- Cs2PbGe (space group P-42c): r2SCAN r2SCAN-BTE κl ∥ a at 300 K 0.18 W/(m·K), phonon thermal conductivity along b at 300 K from r²SCAN Boltzmann transport calculations 0.18 W/(m·K), c-axis κ_lat at 300 K from first-principles Boltzmann transport (r²SCAN) 0.20 W/(m·K), phonon MFP at 50% of cumulative κL at 300 K from the Boltzmann transport equation with r2SCAN 19.3 nm, average lattice thermal conductivity κL at 300 K without isotope scattering (Boltzmann transport equation, r2SCAN) 0.19 W/(m·K), r2SCAN BTE 4ph share of heat-carrying phonon scattering at T = 300 K 8.8 %
- orthorhombic OsSiS (space group Pmn2_1, orthorhombic): r2SCAN+rVV10 density ρ 9.12 g/cm^3, energy above the convex hull of competing phases 82 meV/atom, energy of cohesion 5.92 eV/atom
- tetragonal FeB2O4 (space group I-4, tetragonal): HSE06 maximum local magnetic moment 3.43 Bohr magnetons, μ_0M_s 0.00 T, FM stabilisation energy against the most favourable competing order -14 meV per magnetic atom
- orthorhombic Be3AlPSe3 (space group Pmn2_1, orthorhombic): HSE06 volume 18.0 Å3/atom